First-principles data

[DFT (r2SCAN)] BaCuSi2BS7 (space group P3_1): net moment = 0.00 μB/atom